r2SCAN+rVV10 predicts that cubic Lu₂MgSe₄ (space group Fd-3m, No. 227) has a κ_lat along the a axis at 300 K from the phonon Boltzmann equation in r2SCAN of 5.60 W/(m K), a b-axis κl at T = 300 K obtained by solving the BTE with the r²SCAN functional of 5.60 W/(m K), a κL along c at 300 K (r2SCAN-BTE) of 5.60 W/(m K), a phonon MFP at 50% of cumulative κL at 300 K from the Boltzmann transport equation with r2SCAN of 144.8 nm, a Tr(κL)/3 of the isotopically pure material at 300 K (BTE, r2SCAN functional) of 5.67 W/(m K) and a proportion of heat-carrying phonon scattering due to four-phonon interactions in an r2SCAN BTE calculation at 300 K of 10.0 %.

r2SCAN meta-GGA gives trigonal BaGe₄O₉ (space group P321, No. 150) an electronic dielectric permittivity εel (r2SCAN meta-GGA) of 3.22.

DFT (PBEsol) predicts that orthorhombic MgAl₂GeN₄ (space group Pmn2₁, No. 31) (temperature: 300) has a phonon contribution to the thermal conductivity along c at 300 K (Peierls–Boltzmann equation, GGA-PBEsol) of 81.13 W/(m K).

r2SCAN meta-GGA gives Li4GaSbO6 (space group C2) a formation energy of -2.09 eV atom⁻¹.

In the lab, Sc3Si5 (AlB2 type, P6/mmm) shows a formation enthalpy of -569 kJ/mol (298 K). r2SCAN+rVV10 gives Sc3Si5 (space group P-62m) a formation energy of -0.65 eV atom⁻¹.

DFT (PBEsol) predicts that cubic Ru₃Si₇ (space group Im-3m, No. 229) (wavelength: 555, thickness: 200) has a lowest plasma energy ħω_p over all polarisations of 2.94 eV, a median-to-maximum ratio of the plasma frequencies along the three principal axes of 1, a reflectance at 555 nm of 30 %, a −ε′/ε″ (555 nm) of 0.00, a L* of 62.1 and an a* (+ red, − green) of 2.

HSE06 hybrid DFT predicts that orthorhombic Dy₂YTaO₇ (space group Cmcm, No. 63) has a formation energy of -3.55 eV atom⁻¹.

r2SCAN meta-GGA predicts that WAlSi (space group Fdd2) has a formation energy of -0.23 eV atom⁻¹.

G0W0 with spin-orbit coupling predicts that rhombohedral La₆WO₁₂ (space group R-3, No. 148) has a calculated E_gap of 4.92 eV.

r2SCAN meta-GGA gives monoclinic Cu₃AsSe₃S (space group Cm, No. 8) a formation energy of -0.21 eV atom⁻¹.

r2SCAN meta-GGA predicts that the trigonal Nb₃W₂Mo₄(11-21) surface (space group P-3m1, No. 164) has a work function Φ of 4.10 eV.

r2SCAN meta-GGA predicts that orthorhombic Dy₃Co₂Ga₉ (space group Immm, No. 71) has a median-to-maximum ratio of the plasma frequencies along the three principal axes of 0.68, a flat-surface solar absorptance of 43 %, a T_vis (daylight, 10 nm thick film) of 17 %, a −ε′/ε″ (800 nm) of 0.00, a reflectance at 800 nm of 56 % and a reflectance difference between polarizations at 800 nm of 7 points.

r2SCAN+U gives orthorhombic LiGaTiO₄ (space group Imma, No. 74) a formation energy of -2.68 eV atom⁻¹.

r2SCAN+rVV10 gives K2CdSnO4 (space group C2) a volume per atom of 17.1 Å^3/atom.

r2SCAN meta-GGA gives tetragonal Rh₃CuAl₂ (space group P4/mmm, No. 123) a formation energy of -0.79 eV atom⁻¹.

r2SCAN meta-GGA gives GaS2 (space group P-1) a bulk elastic modulus of 18 GPa.

r2SCAN+rVV10, harmonic gives imiterite Ag₂HgS₂ an RMS displacement of Ag along one axis at 298 K (r2SCAN+rVV10) of 0.1807 Å.

DD-r2SCANH with spin-orbit coupling gives monoclinic CsTe₄ (space group P2₁/c, No. 14) a calculated E_gap of 0.90 eV.

r2SCAN meta-GGA gives orthorhombic Ba₂SiO₄ (space group Pnma, No. 62) a κ_lat along the a axis at 300 K from the phonon Boltzmann equation in r2SCAN of 1.33 W/(m K), a b-axis κl at T = 300 K obtained by solving the BTE with the r²SCAN functional of 1.19 W/(m K), a κL along c at 300 K (r2SCAN-BTE) of 1.02 W/(m K), a phonon MFP at 50% of cumulative κL at 300 K from the Boltzmann transport equation with r2SCAN of 8.6 nm, a Tr(κL)/3 of the isotopically pure material at 300 K (BTE, r2SCAN functional) of 1.18 W/(m K) and a proportion of heat-carrying phonon scattering due to four-phonon interactions in an r2SCAN BTE calculation at 300 K of 19.9 %.

r2SCAN+rVV10 gives LaIrSi-type BaPtAs a D_calc of 8.88 g/cm3, a formation energy with respect to competing phases of -101 meV atom⁻¹, a cohesive energy of the solid of 4.95 eV atom⁻¹ and a total density of states (TDOS) at EF of 0.29 per eV per atom.

r2SCAN meta-GGA predicts that orthorhombic Y₂TeO₆ (space group P2₁2₁2₁, No. 19) has a κ_lat along the a axis at 300 K from the phonon Boltzmann equation in r2SCAN of 4.64 W/(m K), a b-axis κl at T = 300 K obtained by solving the BTE with the r²SCAN functional of 4.22 W/(m K), a κL along c at 300 K (r2SCAN-BTE) of 4.16 W/(m K), a phonon MFP at 50% of cumulative κL at 300 K from the Boltzmann transport equation with r2SCAN of 47.1 nm, a Tr(κL)/3 of the isotopically pure material at 300 K (BTE, r2SCAN functional) of 4.36 W/(m K) and a proportion of heat-carrying phonon scattering due to four-phonon interactions in an r2SCAN BTE calculation at 300 K of 3.0 %.

r2SCAN meta-GGA gives rhombohedral Ag₃TeSe (space group R32, No. 155) a D_calc of 7.46 g/cm3, a formation energy with respect to competing phases of 40 meV atom⁻¹, a cohesive energy of the solid of 2.75 eV atom⁻¹ and a total density of states (TDOS) at EF of 0.18 per eV per atom.

r2SCAN, with independent particles gives cubic Nd₆TmS₈ (space group Fm-3m, No. 225) a k (film, λ = 365 nm) of 0.16 and a film RI at 365 nm of 2.22.

HSE06, with r2SCAN's spin-orbit correction predicts that trigonal Mg₃SeS₂ (space group P-3m1, No. 164) (wavelength: 213, thickness: 1200, diameter: 40, bias: 3, gap: HSE06, bands: semilocal) has a calculated energy gap of the photodiode's absorbing layer of 2.81 eV.

HSE06 hybrid DFT predicts that rhombohedral NaMg₄P₃ (space group R-3m, No. 166) has a calculated E_gap of 2.02 eV.

strained cells' levels (r2SCAN, without spin-orbit coupling) gives tetragonal MgCdZn₂Te₄ (space group I-4, No. 82) (temperature: 900, bands: hse06, carriers: electrons, doping: 19) a conduction-band deformation potential of 5.6 eV.

r2SCAN+DMFT at 600 K with a fixed double counting predicts that rhombohedral Fe₅Co₄Ge (space group R-3m, No. 166) (double counting: fixed, bands: r2scan, kelvin: 600, wavelength: 5000) has a band gap in the paramagnetic state (DMFT optics) of 0.0 eV, a DMFT reflectance at 5000 nm of 83 %, an absorption coefficient at a wavelength of 5000 nm from dynamical mean-field theory of 27.4 per μm, a ratio of DMFT to DFT optical spectral weight up to 0.5 eV of 55 %, a flat-surface solar absorptivity calculated by DMFT of 33.3 % and a visible light transmittance of a 10 nm metal film (DMFT) of 20 %.

r2SCAN meta-GGA gives Sc2SbSe (space group Pmmn) a bulk elastic modulus of 75 GPa.

r2SCAN+rVV10 gives rhombohedral HgCd₄S₅ (space group R3m, No. 160) a volume per atom of 25.1 Å^3/atom.

r2SCAN meta-GGA gives the trigonal TaCo₃Ga₂(0001) surface (space group P-3m1, No. 164) a surface formation energy of 1.98 J/m².

r2SCAN meta-GGA predicts that orthorhombic ZrPdGe (space group Pnma, No. 62) has a bulk elastic modulus of 161 GPa.

Measurements on ThSiO4 (I41/amd) find a density of 6.7 g/cm³ (tetragonal, 298 K). r2SCAN meta-GGA predicts that zircon-type ThSiO₄ has a D_calc of 6.65 g/cm3, a formation energy with respect to competing phases of -19 meV atom⁻¹ and a cohesive energy of the solid of 7.29 eV atom⁻¹.